DFT results

C_O near the a-HfO2/a-In3GaZn2O8 interface, 0.5 Å into the amorphous In3GaZn2O8 from interface 1 | r²SCAN (remark: one site in one model; a metastable level in HSE06; the glass itself may hold the carrier; includes a wider rearrangement of the stack; the same calculation in HSE06 missed its lab check) | transition level above valence band of amorphous In3GaZn2O8 (+3/+2) 0.80 eV
a-HfO2 on a-InGaZn4O7, O atom (bonded to 3 Hf at 2.04 to 2.21 Å; 1.8 Å into the amorphous HfO2 from the interface) in a stack | PBEsol ΔSCF on HSE06 geometries (remark: atoms' shifts narrowly missed their lab check; one small model of the interface) | core-level O 1s binding-energy shift (relative to the mean line inside the amorphous HfO2) 0.05 eV | initial-state part of the O 1s shift (relative to the mean line inside the amorphous HfO2) 0.10 eV | final-state (screening) part of the O 1s shift (relative to the mean line inside the amorphous HfO2) -0.05 eV
tetragonal Al3Zr in #139, D023 structure, in tension along [100], other stresses relaxed | r²SCAN (remark: past the first instability in r2SCAN) | lowest phonon frequency (over a small supercell's wavevectors without the translations, negative if imaginary, at 12.5% tensile strain) -0.39 THz | lowest phonon frequency (over a small supercell's wavevectors without the translations, negative if imaginary, at 15% tensile strain) -1.06 THz | lowest phonon frequency (over a small supercell's wavevectors without the translations, negative if imaginary, at 17.5% tensile strain) -1.13 THz
acid dissociation [Ti(C6H5O2)(OH)(H2O)4]²⁺ ⇌ [Ti(C6H4O2)(OH)(H2O)4]⁺ + H⁺ in water, ligand, in any protonation state: catecholate | PBE0-D3(BJ)/SMD//B3LYP-D4 with 12 explicit outer waters (remark: the same calculation in ωB97M-V/SMD missed its lab check; the method's mean absolute error on like measurements is 2.2 log units) | pKa at 25 °C 1.9
SiH2CH3 adsorbed on Co/Si-terminated CoSi(100) precovered with 3.2 Me-amd per nm², 1.56 nm² cell, Me-amd: N,N'-dimethylacetamidinate | optB88-vdW//rev-vdW-DF2 (remark: the same calculation in rev-vdW-DF2 missed its lab check on clean surfaces; the layer has a lower arrangement that the search missed; the clean surface's cell may differ in width) | change in adsorption energy from the clean surface (positive if weaker) 0.73 eV
Li-Sc codoped zincblende ZnO with 8.33% and 8.33% of the cations replaced, respectively, stress-free, one quasi-random Zn40Li4Sc4O48 cell | r²SCAN+rVV10 | volume per cation site 23.52 Å³
gas-phase abstraction Rh(MeCp)(chd) + H → Rh(cyclo[CH2CHCHCHCHCH])(MeCp) + H2, chd: 1,3-cyclohexadiene | PBE0-D3(BJ)//ωB97X-D3(BJ) (remark: the same calculation in ωB97M-V missed its lab check on activation energies) | activation enthalpy at 298 K (from separated reactants, doublet path) -4.4 kJ/mol
unsupported monolayer h-BN, recoil ejection of B from the surface, kick along the outward normal to the B atom, which has 3 B-N bonds to the surface and is outermost, 4.06 nm² cell at 0 K | r²SCAN (remark: not checked against measurements) | frozen-atom removal energy (to take neutral B far away with every atom frozen) 16.90 eV